Computed values

LaRh3 (#194) by HSE06 → calculated band gap 0.00 eV; vs experiment: band gap = 0 eV (CeNi3 type, a metal, no gap)
C11H11BF2O3S (#2) by r2SCAN+rVV10 → calculated band gap 2.38 eV
Li6NBr2Cl (I4/m) by HSE06 → calculated band gap 3.49 eV
AmH6Mg2 (#123) by HSE06 → calculated band gap 0.20 eV
O6SiTeZn (#163) by HSE06 → calculated band gap 4.57 eV
Br2Cl2CuFe (#1) by HSE06 → calculated band gap 2.09 eV
C11H11NO4 (#2) by HSE06 → calculated band gap 2.99 eV
Ir4Ta3Ti (#123) by r2SCAN → calculated band gap 0.00 eV
Cl6In2LiSc (#225) by HSE06 → calculated band gap 4.19 eV
AlLa5Te4 (#87) by HSE06 → calculated band gap 0.00 eV
CoOsP2Rb (#119) by HSE06 → calculated band gap 0.00 eV
B2K3O6Yb (#58) by HSE06 → calculated band gap 4.18 eV
Co2NNb4 (#227) by r2SCAN → calculated band gap 0.00 eV
C6H2Ag2N2O4 (#78) by r2SCAN+rVV10 → calculated band gap 1.68 eV
C18H12Br2S4 (#14) by HSE06 → calculated band gap 2.24 eV
C3H6ClNO (#14) by HSE06 → calculated band gap 6.49 eV
BiCd2NaO4 (#119) by r2SCAN → calculated band gap 1.05 eV
Li2Mn3O8Zn (#198) by HSE06 → calculated band gap 3.48 eV
ClCu4S3 (#31) by r2SCAN → calculated band gap 0.00 eV
Br2ClFrHg (#123) by r2SCAN+rVV10 → calculated band gap 0.00 eV
CePu3Se8Tl4 (#166) by r2SCAN+rVV10 → calculated band gap 0.37 eV
CrFr2Se2 (#72) by HSE06 → calculated band gap 2.17 eV
SrPtBr4 (I-4m2) by HSE06 → calculated band gap 2.61 eV
TlAgSeS (I212121) by HSE06 → calculated band gap 0.21 eV